| Compound | Symmetry | Theory | N(E) within ~0.2 eV of E_F [states/eV per atom] |
|---|---|---|---|
| Zn2Si2Se3Te3 | Cm, monoclinic | PBE+D3(BJ) | 0.299 |